DFT results

[HISS] GaAl4AsSb4 [R3m], +1.5% biaxial strain in the (0001) plane: theoretical min. direct gap = 0.642 eV, energy difference ΔE with respect to the unstrained lattice = 5.248 meV/atom, average of the two in-plane principal stresses (tension taken as positive) = 2.002 GPa
[HSE06] Ga2Al3P2Sb3 [R3m]: theoretical min. direct gap = 0.996 eV
[HSE06] cinnabar HgTe: theoretical min. direct gap = 1.385 eV; vs observed: HgTe (F-43m): band gap = 0.0 eV (300 K)
[HSE06] Mg2V2O7 [C2/m]: theoretical min. direct gap = 4.114 eV
[HSE06] RbHS [Cmcm], +2% (001) biaxial strain, out-of-plane dimension fixed: theoretical min. direct gap = 4.137 eV
[HSE06] Mg2SnZn2Te5 [Imm2]: theoretical min. direct gap = 1.957 eV
[PBEsol0] SrMgSe2 [R-3m], +1.5% (0001) biaxial strain, out-of-plane dimension fixed: theoretical min. direct gap = 3.525 eV
[HSE06] Ca3Zn5O8 [P3m1]: theoretical min. direct gap = 2.682 eV
[r2SCAN] AcAg2BS4 [I222]: theoretical min. direct gap = 0.994 eV
[HSE06] MgCdS2 [R3m], under uniaxial strain of +1% in the [0001] direction: theoretical min. direct gap = 2.930 eV
[DD-PBE0] ZnSiN2 [P3m1]: theoretical min. direct gap = 2.124 eV
[HSE06] YSH [P-6m2], biaxial ε_∥ = -1.6%, (11-20) plane: theoretical min. direct gap = 2.927 eV